According to rev-vdW-DF2, CCHCHCCHCC adsorbed on Rh(211) has a shortest C–Rh bond length between adsorbate and surface of 1.98 Å and a maximum C–C bond distance in the adsorbate of 1.47 Å.

According to rev-vdW-DF2, HCHO adsorbed on Al/Rh-terminated RhAl(110) has a shortest C–Rh bond length between adsorbate and surface of 2.14 Å, a shortest O–Al bond length between adsorbate and surface of 1.84 Å, a shortest O–Rh bond length between adsorbate and surface of 2.31 Å, a C-H bond length of the adsorbed species of 1.10 Å and a C-O bond length of the adsorbed species of 1.42 Å.